Simulation summary

MoO2I2* → MoOI2* + O* on Mo(321) precovered with 10.8 O/nm², 1.11 nm² cell
functional: r2SCAN+rVV10//rev-vdW-DF2
remark: the same calculation in rev-vdW-DF2 missed its lab check on clean surfaces' barriers; the layer rearranges into a higher form than its reference, and a lower one may exist; it may split as it lands; the barrier may be far too high, as the path may not begin at the reactant's lowest pose; the saddle has no imaginary mode on a rigid slab
E_a from the adsorbed reactant: 1.30 eV